Simulation summary

- a shorted capacitor of polar (Pca21) Hf0.5Zr0.5O2 (111) between Ru(0001) electrodes, 6 cation planes thick, ordered alloy, hcp Ru strained to fit the film, abrupt single-domain model, polarization counted from cubic fluorite, with 1/2 O added and 1/2 H added for each outermost cation at its top interface, polarized away from the top interface: LDA on r2SCAN+rVV10 geometries (remark: not checked against measurements; includes any change in the interface's reconstruction) energy change from the stoichiometric interface (relative to O2 and H2 at 0 K, uncorrected) -3.14 eV per OH added
- short-circuited W(110)/Hf0.5Zr0.5O2(001)/W(110) capacitor with a polar Pca2_1 film, 8 cation planes thick, ordered alloy, bcc W strained to fit the film, abrupt single-domain model, polarization counted from cubic fluorite, with 1/2 O added and 1/2 H added for each outermost cation at its top interface, polarized toward the top interface: PBEsol with a finer k-mesh on r2SCAN+rVV10 geometries (remark: not checked against measurements; includes any change in the interface's reconstruction) energy change from the stoichiometric interface (relative to O2 and H2 at 0 K, uncorrected) -4.33 eV per OH added